Within DFT (r2SCAN), Oᵢ diffusion in molybdenum disilicide (I4/mmm, tetragonal) (at the highest saddle for diffusion in three dimensions, O next to 2 Si) (remark: rough, from a coarse k-mesh) is found to have a relaxation volume of 9.6 Å^3.
A Ge atom (bonded to 2 Si at 2.40 to 2.41 Å and 1 Ge at 2.58 Å; 2.1 Å from the defect's centre; 2.2 Å into the Si0.5Ge0.5 from the interface) at a Ge vacancy (charge 0; 0.7 Å into the Si0.5Ge0.5 from the interface) in a stack of commensurately grown Si₀.₅Ge₀.₅ on the (001) surface of silicon was studied in hybrid DFT (HSE06) (remark: one small model of the interface; includes a wider rearrangement of the stack; atoms move off their sites), where its IAO-derived net atomic charge q(Ge) in the ground state equals -0.06 e.
CH₃ on Mo(110) with 7.1 preadsorbed CO per nm² (1.12 nm² cell) was studied in RPBE//rev-vdW-DF2 (remark: the same calculation in rev-vdW-DF2 missed its lab check on clean surfaces), where its chemisorption or physisorption energy (negative if bound) equals -1.82 eV and its adsorption energy penalty vs. the clean surface (positive = weaker binding) equals 0.22 eV.
Within LAK on r2SCAN geometries, heavily tantalum-doped β-Ga₂O₃ (C2/m) with dopants occupying 8.33% of the gallium sites (3.2×10²¹ atoms/cm³) (periodic array of neutral dopants, site beside 6 O, at the undoped r2SCAN lattice, site symmetry m, no spin-orbit coupling) (remark: the same calculation in HSE06 missed its lab check; dopant states pin the Fermi level, so the carrier count is an estimate) is found to have a calculated doped-minus-undoped band gap difference using the host-like band edges of 0.192 eV.
Within r2SCAN with HSE06 band edges, substitutional La on the Ga site in Ga₇AlAs₈ (F-43m, cubic) (an ordered alloy, on the 4a site with 4 As neighbours at a mean 2.46 Å, in the growth that favours it most, with chemical potentials relative to the elements of -2.77 eV for La and -0.02 eV for Ga) (remark: not converged with the cell's size; the defect may not keep this charge in a larger cell; not checked against measurements) is found to have a defect formation energy at the valence band maximum (q = +1) of 3.01 eV.
Within r2SCAN+rVV10//rev-vdW-DF2, HBr* dissociation to Br* + H* on Br-precovered (7.2 nm⁻²) Al-terminated Al₃Ta(110) (1.4 nm² cell) (remark: the same calculation in rev-vdW-DF2 missed its lab check on clean surfaces' barriers; the layer has a lower arrangement that the search missed; the surface itself rearranges; may include a further rebuilding of the surface; the saddle is mainly another motion than the bond's breaking) is found to have a difference in gas-referenced transition-state energy between the covered and clean surfaces (covered − clean) of 0.25 eV.
gaseous Mo(CO)4(NH3) (name: amminetetracarbonylmolybdenum) was studied in binary-encounter-Bethe (BEB) theory on G0W0 levels//ωB97X-D3(BJ) (remark: not checked against measurements), where its total ionization cross section at an incident electron energy of 8 eV equals 0.280 Å², its total ionization cross section at an incident electron energy of 10 eV equals 1.49 Å², its total ionization cross section at an incident electron energy of 12 eV equals 2.58 Å², its total ionization cross section at an incident electron energy of 15 eV equals 4.27 Å², its total ionization cross section at an incident electron energy of 20 eV equals 8.61 Å² and its total ionization cross section at an incident electron energy of 30 eV equals 15.2 Å².
Ta–O bond cleavage in TaO(OH)₂-OTaO(OH)₂ (Ta₂O₅ cluster model) by HO₂⁻ in aqueous solution with the anion's O–O bond left intact (3 further explicit waters, etchant at 1 mol/L, a path on which the metal first binds the new group) was studied in r2SCAN-D4/SMD//B3LYP-D4 (remark: this method missed its lab check; no saddle was found, so a constrained structure stands in for it; includes the metal's uptake of water; the metal may hold too few waters; forms with a further bridge, which can be much lower, were left out), where its free-energy difference at 25 °C (fifth transition state, with Ta–O cleavage, minus separated reactants) equals -109.7 kJ mol⁻¹.
Within RPBE on r2SCAN geometries, Ti migration by the vacancy mechanism in Ni3Si (Pm-3m) (on Ni's site, paired with a vacancy of Ni) (remark: the same calculation in r2SCAN missed its lab check; an upper bound) is found to have a Q at fixed vacancy concentration of 0.77 eV.
Within r2SCAN+rVV10, polar orthorhombic (Pca21) Hf0.5Zr0.5O2 with Y on 12.5% of the cation sites and compensating vacancies on 3.12% of the O sites (clamped to the polar phase's (001) plane at +2% biaxial strain, in its own lowest orientation, one quasi-random Hf14Zr14Y4O62 cell) is found to have an average Bader charge of Y of 2.25 e, an average Bader charge of Hf of 2.72 e, an average Bader charge of Zr of 2.68 e and an average Bader charge of O of -1.36 e.
Within DFT-LDA, indium-doped, cation-deficient ZnO, hexagonal BN-like polymorph with planarity enforced, 12.5% dopant and 6.25% compensating vacancies on cation sites (stress-free, one quasi-random Zn39In6O48 cell) (remark: not checked against measurements) is found to have a lattice constant a of 3.403 Å and a cell parameter c of 4.482 Å.
Within DFT (r2SCAN), a Ga atom (bonded to 4 O; 3.29 Å from the defect) at an O vacancy with one H 2.6 Å away (charge -1; as H on metal; the missing O was bonded to 3 In; the metals nearest to the vacant site are In at 1.6 Å, In at 2.2 Å, In at 2.5 Å, In at 2.8 Å and Ga at 3.0 Å) in indium gallium oxide (amorphous, 3 In per 1 Ga) (remark: not checked against measurements; a learned potential made the glass; it may ionize in a larger cell; metals trap two of the electrons, and in HSE06 such forms are almost never as stable as charge +1; without the cell's charged background, about 0.2 eV higher per unit of positive charge; with the core hole its sign may differ) is found to have an initial-state Ga 1s core-level binding energy shift relative to the Ga average in the defect-free film of 0.19 eV and a ΔE_B(Ga 1s, initial state) with respect to the same site in the defect-free cell of -0.12 eV.
Within r2SCAN+rVV10, MeOH adsorbed on GaAs(110), with one OH on each top Ga and one H on each top As (coverage 0.74 per nm², intact) (remark: not checked against measurements; the surface is metastable, as it has a lower form) is found to have an E_slab+ads − E_slab − E_ads,free of -0.77 eV.
Within DFT (r2SCAN), substitutional Ni on the Ge site in rutile germanium dioxide is found to have a Bader charge of the Ni atom in charge state 0 of 1.64 e, a Bader charge of the Ni atom in charge state -1 of 1.55 e and a Bader charge of the Ni atom in charge state -2 of 1.36 e.
Al(Me-amd)Cl2 adsorbed on Al-terminated θ-CuAl2(001) (Me-amd: N,N'-dimethylacetamidinate) was studied in detailed balance with unit sticking on rev-vdW-DF2 (remark: this method missed its lab check on binding energies), where its log10 k_des(200 °C) in s⁻¹ equals 1.5.
a lone Cu adatom on the Sb-alloyed Ta(110) surface, with Sb in 25% of top-layer sites was studied in DFT (PBEsol) (remark: not checked against measurements; the adatom is metastable, as it's lower once it enters or rearranges the surface; probably depends on the cell's size; the added element's arrangement is assumed), where its adatom–surface atom exchange barrier, E_ex equals 0.723 eV.
Within r2SCAN+rVV10 on rescaled r2SCAN geometries, the V_Si–H complex in titanium silicon carbide (P6₃/mmc, hexagonal) (H next to 3 Ti) (remark: not checked against measurements) is found to have a ZPE-uncorrected E_bind(H_i–vacancy) with attraction taken as positive of 1.25 eV and an energy released when the vacancy captures an interstitial H atom (positive if exothermic, with r²SCAN zero-point correction) of 1.17 eV.
Si–H bond oxidation in SiF₃-H by aqueous H₂SO₅ (3 further explicit waters, etchant at 1 mol/L, its parts already together, multistep oxidation) was studied in B3LYP-D4/C-PCM (remark: this method missed its lab check), where its ΔG(lower → upper point) at T = 25 °C using the barrier-determining pair from ωB97M-V equals 75.6 kJ mol⁻¹.
Within PBEsol on r2SCAN geometries, an excess P atom in non-crystalline TaB₂ (relaxed from the largest voids, mean over sites) (remark: not checked against measurements; a learned potential made the glass) is found to have an insertion energy relative to bulk P of 0.78 eV.
Within LAK on r2SCAN geometries, a Ga atom (bonded to 4 O at 1.83 to 1.92 Å) in indium gallium oxide (amorphous, 1 In per 2 Ga) (defect-free, quenched sample 4) (remark: such values missed their lab check; a learned potential made the glass) is found to have a ⁷¹Ga quadrupolar coupling constant C_Q of -17.7 MHz.
An O atom (bonded to 3 Zn at 1.89 to 1.91 Å) in gallium zinc oxide (amorphous, 1 Ga per 1 Zn) (defect-free, quenched sample 3) was studied in LAK on r2SCAN geometries (remark: such values missed their lab check; a learned potential made the glass), where its C_Q(¹⁷O) equals 4.77 MHz.
Within harmonic transition-state theory on optB88-vdW//rev-vdW-DF2, WF₆* dissociation into WF₅* and F* on the Si-terminated (112) surface of tetragonal WSi₂ with 7.2 preadsorbed H atoms per nm² (1.24 nm² cell) (remark: the same calculation in rev-vdW-DF2 missed its lab check on clean surfaces' barriers; the layer rearranges into a higher form than its reference, and a lower one may exist; only an estimate, as no saddle converged; may be too fast, as any rise to the separated fragments isn't counted) is found to have a log10(k_1/s⁻¹), forward step, T = 200 °C of 7.4, a log10(k_1/s⁻¹), forward step, T = 300 °C of 8.2 and a log10(k_1/s⁻¹), forward step, T = 400 °C of 8.8.
the reaction in which H₂SO₅ oxidises the Ge–Ge bond of the germanium model fragment Ge(GeH₃)₃-GeH₃ in an aqueous medium (3 further explicit waters, etchant at 1 mol/L, its parts already together, one-step oxidation) was studied in PBE0-D3(BJ)/SMD//B3LYP-D4 (remark: this method missed its lab check; ωB97M-V's barriers for Ge and SiGe are far above those from measured etch rates), where its ΔG‡(25 °C, largest rise from reactants or any earlier minimum) equals 124.6 kJ mol⁻¹ and its log₁₀(k_TST/s⁻¹) per bond (25 °C, [preassociated etchant] = 1 M) equals -9.0.
Within r2SCAN on HSE06 geometries, Re on Ga's site in β-Ga2O3 (C2/m) (charge +1, spin 3/2, on the Ga site with 6 O at a mean 2.00 Å, about Cs symmetry, nucleus: Ga with 4 O at 1.83 to 1.86 Å, 3.39 Å from the atom with the most spin, mean of 2 alike) is found to have a ⁶⁹Ga quadrupole coupling constant of 16.5 MHz and a Voronoi atomic spin population ρ of 0.008 electrons.
Within hybrid DFT (HSE06), a Zr–Mg defect pair (Zr_Al–Mg_Al) in corundum (alumina) (charge -1, spin 1/2, about C1 symmetry, nucleus: O with 2 Al at 1.78 to 1.89 Å, 1 Mg at 1.98 Å and 1 Zr at 2.15 Å, 2.15 Å from the atom with the most spin) is found to have a Fermi contact hyperfine coupling a_iso of ¹⁷O of -5.28 MHz, a ¹⁷O dipolar hyperfine coupling T (A∥ = a_iso + 2T) of -3.44 MHz, a C_Q(¹⁷O) of 2.05 MHz, a quadrupole asymmetry parameter of 0.26, a Voronoi atomic spin population ρ of 0.038 electrons and a p contribution to the site's PAW-sphere spin magnetisation of 0.007 electrons.
a Si vacancy with added 4 H near the interface of HfO2 on Si(001) (3.1 Å into the Si from interface 1, the upper (001) face of Si against HfO2) was studied in hybrid DFT (HSE06) (remark: one site in one model; includes a wider rearrangement of the stack; its rebonding leaves an atom further out short of a bond; its depth differs with its charge; not checked against measurements), where its binding energy (positive if bound) relative to 4 separate atoms of interstitial H 7.9 Å into the Si (Fermi level at the VBM of Si) equals 5.05 eV.
Within hybrid DFT (HSE06), substitutional Ag on the Zn site in Zn₄SeS₃ (P-43m, cubic) (an ordered alloy) (remark: less sure for a partly filled d or f shell; the host's gap may be too narrow) is found to have a (-/0) defect level above the top of the valence band of 0.65 eV and a (-/0) defect level below the bottom of the conduction band of 2.38 eV.
Sn substituting for Ga, with H added, near the a-HfO₂/a-InGa₃Zn₂O₈ interface (1.2 Å into the amorphous InGa3Zn2O8 from interface 1) was studied in hybrid DFT (HSE06) (remark: one site in one model), where its net spin moment, q = +2 equals 0.00 μ_B.
The band of the antisymmetric N-H stretch of hydrogen-bonded NH2 bonded to Hf and Si (mixed with the N-H stretch of weakly hydrogen-bonded NH2 bonded to Hf and Si; one mode per cell) at the reacting site after the step N-H* + HfI4 → N-HfI3* + HI on β-Si3N4(0001) with 6.0 NH2 and 6.0 NH per nm² (1.5 nm² cell) was studied in r2SCAN+rVV10 (remark: such values missed their lab check in r2SCAN+rVV10; the product may have lower forms), where its harmonic frequency equals 3489 cm-1.
Within hybrid DFT (HSE06), substitutional Cd on the Al site in wurtzite aluminum nitride (charge 0, spin 1/2, about C3v symmetry, nucleus: N with 3 Al at 1.90 Å and 1 Cd at 2.26 Å, with the most spin) is found to have a p contribution to the site's PAW-sphere spin magnetisation of 0.388 electrons.
Within r2SCAN+rVV10, initially clean Ir(100) after adsorption of 20.4 O atoms per nm² (1.18 nm² cell) (remark: a rebuilt layer, which a real surface needn't reach; r2SCAN+rVV10's magnetism here may be an artefact; this coverage is unstable against its neighbours, or a lower structure was missed) is found to have an average Bader charge before modification on lifted surface Ir bonded to 6 added O of -0.06 e, a post-modification mean Bader charge, lifted surface Ir bonded to 6 added O of 1.85 e, a bond length d_avg before modification (unbroken backbonds to Ir neighbors, lifted surface Ir coordinated to 6 added O) of 2.711 Å and a final (post-modification) average length of the surviving Ir–Ir back bonds of a lifted surface Ir that has gained 6 O from the added atoms of 2.850 Å.
the gas-phase reaction CH2CCHNH2 → CH2CCH + NH2 was studied in a collision-limit estimate on CCSD(T)//PBE0-D3(BJ) with Lindemann falloff (remark: not checked against measurements), where its log10(k_max / s⁻¹) at 300 °C in 100 Pa N₂, with k_max an upper bound on the rate constant equals -11.0.